Simulation summary

TiAlN2 (space group I41/amd), Cl trapped at a vacancy of N, Cl next to 3 Al and 3 Ti and 2 N
functional: PBEsol on rescaled r²SCAN geometries
remark: not checked against measurements; the small cell strains the interstitial, raising its energy
interstitial Cl–vacancy binding energy without zero-point correction (positive = attractive): 6.05 eV
zero-point-corrected vacancy binding energy E_bind of interstitial Cl (ZPE from r2SCAN, positive when binding is favorable): 6.05 eV

amorphous In-Ga oxide (In:Ga = 2:1), O atom (neighbours Ga at 1.80 Å (which has 4 O), Ga at 1.85 Å (4 O), In at 2.24 Å (6 O); 1.92 Å from the defect) at an O vacancy (charge +2; the missing O was bonded to 3 Ga; nearest metals Ga at 2.2 Å, Ga at 2.5 Å, Ga at 2.6 Å, Ga at 2.8 Å and Ga at 3.1 Å)
functional: r²SCAN ΔSCF
remark: not checked against measurements; a learned potential made the glass; the structure isn't a minimum in HSE06; without the cell's charged background, about 0.2 eV higher per unit of positive charge
O 1s BE shift vs. mean O BE of the defect-free film: 0.59 eV